Computed values

compound	space group	functional	result
Mg2InUS6	R3	r2SCAN	nearest neighbours (Mg–S) 2.54 Å; nearest neighbours (In–S) 2.58 Å; nearest neighbours (U–S) 2.62 Å
Sr2Cu5F14	C2/c	r²SCAN+U	nearest neighbours (Cu–F) 1.87 Å; nearest neighbours (Sr–F) 2.50 Å
BiHg2I2	P-1	r²SCAN+rVV10	nearest neighbours (Bi–Hg) 2.78 Å; nearest neighbours (Hg–I) 2.79 Å
Ba2Ni2As2N	C2/m	r2SCAN	nearest neighbours (Ni–N) 1.79 Å; nearest neighbours (Ni–As) 2.38 Å; nearest neighbours (Ba–N) 2.82 Å
WCoB	P2_1/m	r2SCAN	nearest neighbours (Co–B) 2.07 Å; nearest neighbours (W–B) 2.34 Å
Sr3Co2Ni4P6	Immm	r2SCAN	nearest neighbours (Co–P) 2.21 Å; nearest neighbours (Ni–P) 2.23 Å; nearest neighbours (Sr–P) 3.19 Å
MgHf2Co3	P4/mmm	r2SCAN	nearest neighbours (Hf–Co) 2.64 Å; nearest neighbours (Mg–Co) 2.75 Å
K2MgWO2(PO4)2	P4_12_12	r2SCAN	nearest neighbours (P–O) 1.51 Å; nearest neighbours (W–O) 1.76 Å; nearest neighbours (Mg–O) 2.04 Å; nearest neighbours (K–O) 2.67 Å
SrCu5	F-43m	r2SCAN	nearest neighbours (Cu–Cu) 2.49 Å; nearest neighbours (Sr–Cu) 2.97 Å
Sr2AgGa	Amm2	r2SCAN	nearest neighbours (Ag–Ga) 2.72 Å; nearest neighbours (Sr–Ag) 3.23 Å; nearest neighbours (Sr–Ga) 3.27 Å
Tl2LaCeSe4	P2/m	r²SCAN+rVV10	nearest neighbours (Ce–Se) 2.99 Å; nearest neighbours (La–Se) 3.01 Å; nearest neighbours (Tl–Se) 3.32 Å
Dy2Fe12P7	Pm	r2SCAN	nearest neighbours (Fe–P) 2.20 Å; nearest neighbours (Dy–P) 2.80 Å
NbRuCu4	F-43m	r2SCAN	nearest neighbours (Cu–Cu) 2.37 Å; nearest neighbours (Nb–Cu) 2.78 Å; nearest neighbours (Ru–Cu) 2.78 Å
Rb2N2Te	C2/c	r²SCAN+rVV10	nearest neighbours (N–N) 1.10 Å; nearest neighbours (Rb–N) 3.13 Å; nearest neighbours (Rb–Te) 3.68 Å
IrPt4Cu3	I4/mmm	r2SCAN	nearest neighbours (Pt–Cu) 2.66 Å; nearest neighbours (Ir–Pt) 2.70 Å
RbCrTeO6	P312	r2SCAN	nearest neighbours (Cr–O) 1.86 Å; nearest neighbours (Te–O) 1.93 Å; nearest neighbours (Rb–O) 2.91 Å
YCu3Pd4O12	Im-3	r²SCAN+U	nearest neighbours (Cu–O) 1.95 Å; nearest neighbours (Pd–O) 2.01 Å; nearest neighbours (Y–O) 2.56 Å
MnPa2Se6	P2_1/c	r2SCAN	nearest neighbours (Mn–Se) 2.58 Å; nearest neighbours (Pa–Se) 2.73 Å
SrCaMgSbP	Cmc2_1	r²SCAN+rVV10	nearest neighbours (Mg–P) 2.58 Å; nearest neighbours (Ca–P) 2.85 Å; nearest neighbours (Mg–Sb) 2.91 Å; nearest neighbours (Sr–P) 3.06 Å
Sr4SbAsN	Cmcm	r²SCAN+rVV10	nearest neighbours (Sr–N) 2.49 Å; nearest neighbours (Sr–As) 3.23 Å; nearest neighbours (Sr–Sb) 3.27 Å
Ba2La2MgTi3O12	R-3m	r2SCAN	nearest neighbours (Ti–O) 1.90 Å; nearest neighbours (Mg–O) 2.03 Å; nearest neighbours (La–O) 2.68 Å; nearest neighbours (Ba–O) 2.82 Å
CsBr2	I4/mmm	r²SCAN+rVV10	nearest neighbours (Br–Br) 2.50 Å; nearest neighbours (Cs–Br) 3.57 Å
Ba3CaZn4	P4/mmm	r2SCAN	nearest neighbours (Zn–Zn) 2.93 Å; nearest neighbours (Ca–Zn) 3.18 Å; nearest neighbours (Ba–Zn) 3.48 Å
FeBe12	I4/mmm	r2SCAN	nearest neighbours (Be–Be) 2.05 Å; nearest neighbours (Fe–Be) 2.48 Å
SrPtZn2	R3m	r2SCAN	nearest neighbours (Pt–Zn) 2.54 Å; nearest neighbours (Zn–Zn) 2.63 Å; nearest neighbours (Sr–Zn) 3.05 Å
SrCu2Si	P6_3/mmc	r2SCAN	nearest neighbours (Cu–Si) 2.41 Å; nearest neighbours (Sr–Cu) 3.02 Å
CuSc5Se4	I4/m	r2SCAN	nearest neighbours (Cu–Sc) 2.58 Å; nearest neighbours (Sc–Se) 2.72 Å
KMnUS3	Cmcm	r2SCAN	nearest neighbours (Mn–S) 2.35 Å; nearest neighbours (U–S) 2.78 Å; nearest neighbours (K–S) 3.25 Å
SrAg	Pnma	r2SCAN	nearest neighbours (Ag–Ag) 2.88 Å; nearest neighbours (Sr–Ag) 3.34 Å
ZrTi5Fe6	Cmmm	r2SCAN	nearest neighbours (Ti–Fe) 2.53 Å; nearest neighbours (Zr–Fe) 2.61 Å
Zn16Al13	I-43m	r2SCAN	nearest neighbours (Zn–Al) 2.63 Å
NaPH	P1	r2SCAN	nearest neighbours (P–H) 1.44 Å; nearest neighbours (Na–H) 2.36 Å